DFT results

HSE06 hybrid DFT run on Al2 Co1 Ir2 Re1 Ti2 (space group P4̄m2) finished: net magnetic moment μ = 0.10 Bohr magnetons per atom
PBEsol+SOC run on Ba2 Hg1 O6 Ru1 (space group Fm3̄m) finished: net magnetic moment μ = 0.20 Bohr magnetons per atom
GGA-PBEsol run on LaFe12 (space group I4/mmm) finished: net magnetic moment μ = 1.82 Bohr magnetons per atom
GGA-PBEsol run on orthorhombic MnCoGe finished: net magnetic moment μ = 1.20 Bohr magnetons per atom; vs experiment: saturation moment per atom = 1.38 μB (TiNiSi type)
r2SCAN meta-GGA run on Al9 Co1 Ru1 Ta1 (space group R3) finished: net magnetic moment μ = 0.16 Bohr magnetons per atom
GGA-PBEsol run on Cl6 In2 Rb1 Ti1 (space group R3), ε_biax = -0.75% in the (0001) plane finished: net magnetic moment μ = 0.10 Bohr magnetons per atom
GGA-PBEsol run on Au6 Ni1 V1 (space group P4/mmm) finished: net magnetic moment μ = 0.00 Bohr magnetons per atom
PBEsol+SOC run on Co1 Mo1 Ti1 Zr1 (space group P4mm) finished: net magnetic moment μ = 0.09 Bohr magnetons per atom
GGA-PBEsol run on Cr1 Cu1 Pt6 (space group Fm3̄m) (remark: doubtful) finished: net magnetic moment μ = 0.26 Bohr magnetons per atom
SOGGA run on Al1 Re2 V3 (space group P4/mmm), using the V₃Ta₂Al cell parameters finished: net magnetic moment μ = 0.13 Bohr magnetons per atom
r2SCAN meta-GGA run on Cr1 Cs1 S2 (space group Immm), ferromagnetic (001) planes stacked antiferromagnetically finished: net magnetic moment μ = 0.00 Bohr magnetons per atom
r2SCAN meta-GGA run on Na2UF6 (space group P321) finished: net magnetic moment μ = 0.22 Bohr magnetons per atom
HSE06 hybrid DFT run on S6 Ti1 V1 Zr1 (space group P3m1), using the HfZrVS₆ cell parameters finished: net magnetic moment μ = 0.11 Bohr magnetons per atom
DFT-LDA run on Au10 Co2 In1 Sn3 (space group Cm), FM ordering finished: net magnetic moment μ = 0.13 Bohr magnetons per atom
GGA-PBEsol run on cubic Laves phase UOs₂ finished: net magnetic moment μ = 0.43 Bohr magnetons per atom
r2SCAN meta-GGA run on Fe1 Mn2 Ni4 Pd4 Pt1 (space group P1) finished: net magnetic moment μ = 1.28 Bohr magnetons per atom